Simulation summary

Q: What does r²SCAN give for Ga2NP in R3m, no. 160 (biaxially strained by +1.5% in the (0001) plane) (remark: without LO-TO splitting)?
A: The highest zone-center phonon is 637 cm-1.